Calculated properties

r²SCAN+rVV10 gives ZrO2:Ga (Pca2₁, 12.5% cation-site substitution, 3.12% of O sites vacant for charge balance) ((111) film, equibiaxial strain 0%, one SQS realization, cell contents Zr28Ga4O62) (remark: the polar phase is strongly distorted) a volume per cation site of 33.71 Å^3, an average polar anion displacement relative to the fluorite structure of 0.177 angstrom and a mean in-plane stress (tensile positive) of 0.2 GPa. r²SCAN+rVV10 gives polar o-HfO2 co-doped on the cation sublattice with Y (12.5%) and W (6.25%) (unstressed, one Hf26Y4W2O64 SQS, uniform polarization inversion, polar → tetragonal → reversed polar) a volume per cation at the transition state of 34.18 Å^3 and a computed electronic band gap (at the transition state) of 2.9 eV. r²SCAN+rVV10 predicts that polar orthorhombic (Pca21) HfO2 with Ba on 3.12% of the cation sites and Nb on 6.25% of the cation sites (stress-free, one quasi-random Hf29Nb2BaO64 cell, lowest unconstrained path found for polarization reversal in 32 formula units) (remark: the saddle is unconfirmed) has a volume per cation at the transition state of 33.87 Å^3 and a computed electronic band gap (at the transition state) of 3.5 eV. r²SCAN+rVV10 gives t-phase Hf0.5Zr0.5O2 (space group P42/nmc) with 6.25 cation% Al and 6.25 cation% Ta (polar-phase (001) in-plane lattice, ε_∥ = 0%, this phase in its lowest-energy epitaxial orientation, single quasirandom Hf14Zr14Al2Ta2O64 supercell) (remark: the tetragonal cell is distorted, and is tetragonal only on average) a volume per cation site of 33.12 Å^3 and a mean in-plane stress (tensile positive) of -1.6 GPa. r²SCAN+rVV10 predicts that antipolar Hf0.5Zr0.5O2 (orthorhombic, Pbca, No. 61) with site occupancies of 3.12% Sc (cation) and 1.56% F (anion) (zero pressure, one Zr16Hf15ScO63F SQS) has a volume per cation site of 33.27 Å^3. r²SCAN+rVV10 predicts that wurtzite GaN alloyed with Zn and Ge at 12.5% and 12.5% of the cation sites, respectively (zero pressure, one Ga36Zn6Ge6N48 SQS) has a volume per cation site of 22.70 Å^3, a c/a ratio of 1.630 and an internal parameter u averaged over the cell of 0.3766. r²SCAN+rVV10 gives polar orthorhombic (Pca21) ZrO2 with Sc on 12.5% of the cation sites and compensating vacancies on 3.12% of the O sites ((111) film at 0% biaxial strain, one quasi-random Zr28Sc4O62 cell) (remark: the polar phase is strongly distorted) a volume per cation site of 33.84 Å^3, an average polar anion displacement relative to the fluorite structure of 0.212 angstrom and a mean in-plane stress (tensile positive) of 0.4 GPa. r²SCAN+rVV10 predicts that wurtzite AlN with Mg on 8.33% of the cation sites and Si on 8.33% of the cation sites ((0001) film at 0% biaxial strain, one quasi-random Al40Mg4Si4N48 cell, lowest unconstrained path found for polarization reversal in 48 formula units) has a volume per cation at the transition state of 21.17 Å^3, a c/a ratio at the saddle point of 1.626 and a computed electronic band gap (at the transition state) of 3.9 eV. r²SCAN+rVV10 gives wurtzite Zn0.67Mg0.33O with Ga on 4.17% of the cation sites and compensating vacancies on 2.08% of the cation sites (stress-free, one quasi-random Zn29Mg16Ga2O48 cell) a volume per cation site of 23.40 Å^3, a c/a ratio of 1.588 and an internal parameter u averaged over the cell of 0.3861. r²SCAN+rVV10 predicts that polar orthorhombic (Pca21) HfO2 with Gd on 12.5% of the cation sites and F on 6.25% of the anion sites (stress-free, one quasi-random Hf28Gd4O60F4 cell, uniform polarization reversal with the polar and spacer layers swapping roles) (remark: another path to the same state is lower; 4f levels left out) has a volume per cation at the transition state of 36.19 Å^3 and a computed electronic band gap (at the transition state) of 5.3 eV. r²SCAN+rVV10 predicts that polar o-HfO2 co-doped on the cation sublattice with Y (6.25%) and W (3.12%) (fully relaxed, one Hf29Y2WO64 SQS, lowest unconstrained polarization switching pathway found for 32 f.u.) has a volume per cation at the transition state of 33.61 Å^3 and a computed electronic band gap (at the transition state) of 3.4 eV. r²SCAN+rVV10 gives HfO2:Tm (Pca2₁, 12.5% cation-site substitution, 3.12% of O sites vacant for charge balance) (stress-free cell, one SQS of composition Hf28Tm4O62, uniform +P to -P reversal, polar ↔ spacer layers) (remark: 4f levels left out) a volume per cation at the transition state of 33.72 Å^3 and a computed electronic band gap (at the transition state) of 4.5 eV.